First-principles data

| Compound | Case | Functional | Remark | Result |
|---|---|---|---|---|
| trimethylsilylated α-cristobalite SiO₂(101) with 2.4 OSiMe3 and 2.4 OH per nm² | etch step (*O)Si(CH3)3 + FNO(g) → (*O)SiF(CH3)2 + CH3(NO)(g) (FNO replacing CH3), periodic surface cell, 1.63 nm² in area | rev-vdW-DF2//r2SCAN+rVV10 | not checked against measurements | reactant adsorption energy before reaction (negative means binding) -0.11 eV; ΔE (separated reactants → separated products) -1.74 eV; ΔE_rxn (separated reactants → separated products, most favourable site found) -2.02 eV |
| Si(100)-(2×1):F with one F per dimer atom | etch step (*Si)2(*SiF)SiF + MeOH(g) → (*Si)2(*SiF)Si(OCH3) + HF(g) (MeOH replacing F), simulation box with 1.18 nm² in-plane area | r2SCAN+rVV10 | not checked against measurements | E_ads of the reactant (negative if bound) -0.59 eV; ΔE_rxn with reactants and products at infinite separation 0.14 eV; energy of reaction from infinitely separated reactants to surface-bound products prior to desorption -0.46 eV; desorption energy of the gas-phase product 0.60 eV |